Task: estimate the PBE0-D3(BJ)/SMD//B3LYP-D4 result for the SiF3-NHSiH3 + HF reaction in water (Si–N bond breaking, silicon nitride cluster model) (6 added explicit waters, c(etchant) = 1 mol/L, along the associative path) (remark: this method missed its lab check).
Answer: Gibbs free energy of the third intermediate (adduct) relative to the separated reactants at 25 °C -44.4 kJ mol⁻¹, G(TS4) − G(separated reactants) for Si–N cleavage with H transfer at 25 °C -8.3 kJ mol⁻¹ and G(product complex) − G(separated reactants) at 25 °C -48.6 kJ mol⁻¹